Calculated properties

Sn3Se4 [C2/m], (001) surface, 12.4 Å film
functional: TM
work function Φ: 4.86 eV